Computed values

According to r²SCAN+rVV10, the band of the Si-N stretch of NH2 bonded to Si (one mode per cell) at the reacting site after the step NH3(g) → NH2* + H* (at two bonded surface atoms (bare Si and bare Si)) on Si(110) covered with hydrogen except at the reacting site (1.3 nm² surface cell) (remark: not checked against measurements; the product may have lower forms) has a surface-normal component of the infrared intensity per cell of 8.4 km/mol.
At the PBEsol level, the band of the Si-O stretch of OH bonded to Si (mixed with the bend of OH bonded to Si; motion of the slab's own bonds; 7 modes per cell) at the reacting site before the step O-SiMe3* + WF6 → O-WF5* + SiMe3F (earlier: SiMe3(NMe2) binds at O-H and loses NMe2 as HNMe2) on α-cristobalite SiO2(101) with a single-silanol density of 4.9 nm⁻² (1.6 nm² surface cell) (remark: not checked against measurements; rough, from few k-points) shows an integrated IR absorption intensity per cell, summed over both in-plane polarisations of 660 km/mol.
At the rev-vdW-DF2 level, the band of the antisymmetric Si-N stretch of NH bonded to two Si (mixed with the Si-O stretch of OH bonded to Si; one mode per cell) at the reacting site before the step O-H* + HfCl4 → O-HfCl3* + HCl on β-Si3N4(0001) with 6.0 OH/nm² and 6.0 NH/nm² (1.5 nm² surface cell) (remark: not checked against measurements) shows a surface-normal component of the infrared intensity per cell of 18 km/mol.
At the r²SCAN+rVV10 level, the band of the antisymmetric Hf-O stretch of O bonded to three Hf (the 2nd highest in wavenumber of 3 such; one mode per cell) at the reacting site after the step O-H* + O-HfCl3* → (O)2HfCl2* + HCl (earlier: HfCl4 binds at O-H and loses Cl as HCl; one surface proton had also moved) on hydroxylated monoclinic HfO2(001), with 7.6 bridging OH per nm² (1.1 nm² cell) (remark: not checked against measurements; the product may have lower forms) shows a surface-normal component of the infrared intensity per cell of 0.1 km/mol.
At the PBEsol level, the band of the O-H stretch of weakly hydrogen-bonded OH bonded to Ga (one mode per cell) at the reacting site before the step O-GaMe2* + H2O → O-GaMe(OH)* + CH4 (earlier: GaMe3 binds at O-H and loses Me as CH4) on amorphous InGaZnO4 with 6.9 OH per nm² (1.2 nm² cell) (remark: not checked against measurements; one small patch, and a learned potential made the glass; noisy force constants; rough, from few k-points) shows an integrated IR absorption intensity per cell, summed over both in-plane polarisations of 400 km/mol.
According to rev-vdW-DF2, the band of the bend of OH bonded to two Al (the highest in wavenumber of 3 such; one mode per cell) at the reacting site after the step O-SiMe3* + TiCl4 → O-TiCl3* + SiMe3Cl (earlier: SiMe3(NMe2) binds at O-H and loses NMe2 as HNMe2) on hydroxylated α-Al2O3(0001) (15.3 bridging OH/nm²) (1.4 nm² surface cell) (remark: not checked against measurements; the product may have lower forms) has a surface-normal component of the infrared intensity per cell of 13 km/mol.